La8Ag2Zn (C2/m) | r²SCAN | worst-axis ρ0λ 22.1 ×10⁻¹⁶ Ω m²
Ba7Ga4Ge9 (Fmm2) | r²SCAN | worst-axis ρ0λ 136 ×10⁻¹⁶ Ω m²
TiNb3C2As2 (P3m1) | r²SCAN | worst-axis ρ0λ 19.9 ×10⁻¹⁶ Ω m²
ordered Ba0.5Ca0.5PdIn (P-3m1) | r²SCAN | worst-axis ρ0λ 28.9 ×10⁻¹⁶ Ω m²
V5Ga3 (I4/mcm) | r²SCAN | worst-axis ρ0λ 122 ×10⁻¹⁶ Ω m²
Hf2TiNi4As4 (Pm) | r²SCAN | worst-axis ρ0λ 263 ×10⁻¹⁶ Ω m²
Mg2AuZn (P21/m) | r²SCAN | worst-axis ρ0λ 15.5 ×10⁻¹⁶ Ω m²
Hf2ZrSb (Cmcm) | r²SCAN | worst-axis ρ0λ 71.6 ×10⁻¹⁶ Ω m²
SrCeZn4 (Imm2) | r²SCAN | worst-axis ρ0λ 20.9 ×10⁻¹⁶ Ω m² | current spin polarisation P -17 %
Er3Pt4 (R-3) | r²SCAN | worst-axis ρ0λ 28.5 ×10⁻¹⁶ Ω m²
PuRh2Si2 (I4/mmm) | r²SCAN | worst-axis ρ0λ 37.4 ×10⁻¹⁶ Ω m²
La2Au2Al3 (C2/m) | r²SCAN | worst-axis ρ0λ 22.6 ×10⁻¹⁶ Ω m²
RhPd2Sn4 (R-3m) | r²SCAN | worst-axis ρ0λ 23.9 ×10⁻¹⁶ Ω m²
SrNi2Fe2O7 (I4/mmm) | r2SCAN+U | worst-axis ρ0λ 468 ×10⁻¹⁶ Ω m²
Sc5Ir2Ga5 (Immm) | r²SCAN | worst-axis ρ0λ 33.4 ×10⁻¹⁶ Ω m²
La2MgNi3Sn4 (P-4m2) | r²SCAN | worst-axis ρ0λ 28.4 ×10⁻¹⁶ Ω m²
Zn2Al (I4/mmm) | r²SCAN | worst-axis ρ0λ 6.52 ×10⁻¹⁶ Ω m²
Pd4AuHgAs (P4/mmm) | r²SCAN | worst-axis ρ0λ 25.0 ×10⁻¹⁶ Ω m²
Cr2FeIr9 (P4/mmm) | r²SCAN | worst-axis ρ0λ 12.9 ×10⁻¹⁶ Ω m² | current spin polarisation P 7 %
Zr3Ni2PdZn3 (P-62m) | r²SCAN | worst-axis ρ0λ 19.0 ×10⁻¹⁶ Ω m²
Ta2RuB2 (P4/mbm) | r²SCAN | worst-axis ρ0λ 17.2 ×10⁻¹⁶ Ω m²
ScTiSi2 (Amm2) | r²SCAN | worst-axis ρ0λ 31.2 ×10⁻¹⁶ Ω m²
Ca2AgGe2 (C2/m) | r²SCAN | worst-axis ρ0λ 50.9 ×10⁻¹⁶ Ω m²
YSc3Ag2 (Pmc21) | r²SCAN | worst-axis ρ0λ 51.8 ×10⁻¹⁶ Ω m²
ordered CuGa1.5Al0.5 (P-4m2) | r²SCAN | worst-axis ρ0λ 10.0 ×10⁻¹⁶ Ω m²
Y5Cu4Al (P4/mmm) | r²SCAN | worst-axis ρ0λ 22.4 ×10⁻¹⁶ Ω m²
CaNiAs (P63/mmc) | r²SCAN | worst-axis ρ0λ 50.2 ×10⁻¹⁶ Ω m² | current spin polarisation P -11 %
PtAu6Zn10 (P-31m) | r²SCAN | worst-axis ρ0λ 16.1 ×10⁻¹⁶ Ω m²
ScIr2Sn2 (Pmmn) | r²SCAN | worst-axis ρ0λ 47.4 ×10⁻¹⁶ Ω m²
Pt2Cu3Ga8 (Cmmm) | r²SCAN | worst-axis ρ0λ 14.7 ×10⁻¹⁶ Ω m²
Ca2Mg3In2 (C2/m) | r²SCAN | worst-axis ρ0λ 43.0 ×10⁻¹⁶ Ω m²
Tb9Sb5O5 (P4/n) | r²SCAN | worst-axis ρ0λ 146 ×10⁻¹⁶ Ω m²